[r2SCAN] HfZr2Zn6 (P6/mmm, #191): density of states at the Fermi level = 0.66 per eV per atom
[r2SCAN] Rb2NbO3F (I4mm, #107): electron DOS effective mass = 1.5 mₑ, effective density of states in the conduction band at room temperature = 4.6e+19 cm^-3, energy separation to the next conduction band = 1.63 eV, hole effective mass m_p* = 1.7 mₑ, hole density-of-states effective mass = 3.5 mₑ, effective valence band density of states (300 K) = 1.7e+20 cm^-3
[r2SCAN] Rb5AlMo4O16 (P1, #1): O 2p orbital occupancy per atom = 4.8, O 2p-band center vs. VBM (occupied states) = -2.19 eV
[r2SCAN shifted to the HSE06 gap] Al7BN8 (Cm, #8): refractive index at 589 nm normal to the ab plane = 2.05, refractive index n_b at 589 nm = 2.05, refractive index along the a axis at 589 nm = 2.08